TiMo3S2Te6 (Pm) by rVV10 => a-axis length 6.144 Å, lattice constant b 3.523 Å, cell parameter along the c axis 13.96 Å
SnGe (Pmma), (001) surface, 18.5 Å film, hydrogen-capped by rSCAN (remark: doubtful: it includes the strain energy of another functional's geometry) => γ (relative to bulk and molecular H2) 0.795 J m⁻²